4H-SiC slab with SiO2-covered polar surfaces, added F atom (bonded to 1 Si at 1.60 Å; 1.1 Å into the amorphous SiO2 from the interface at the Si face (0001) of 4H-SiC) at an O vacancy with added F (charge 0; spin moment 1 μB; 1.0 Å into the amorphous SiO2 from the interface at the Si face (0001) of 4H-SiC) in a stack by DFT-HSE06 (remark: one small model of the interface) => intrinsic-atomic-orbital (IAO) charge of F (ground state) -0.52 e
amorphous Al2O3 on amorphous In3GaZn2O8, added F atom (bonded to 1 Al at 1.83 Å and 1 Ga at 1.95 Å with an angle of 133°; 0.7 Å into the amorphous In3GaZn2O8 from the interface) at an O vacancy with added 2 F (charge 0; 0.7 Å into the amorphous In3GaZn2O8 from the interface) in a stack by DFT-HSE06 (remark: one small model of the interface) => intrinsic-atomic-orbital (IAO) charge of F (ground state) -0.50 e
(110) In0.5Ga0.5As capped with Al2O3, added F atom (bonded to 1 Al at 1.83 Å and 1 Ga at 2.02 Å with an angle of 147°; 0.3 Å into the amorphous Al2O3 from the interface) at a Ga dangling bond (backed by three As) with added F (charge 0; 0.6 Å into the In0.5Ga0.5As from the interface) in a stack by DFT-HSE06 (remark: one small model of the interface; the alloy is an ordered stand-in) => intrinsic-atomic-orbital (IAO) charge of F (ground state) -0.51 e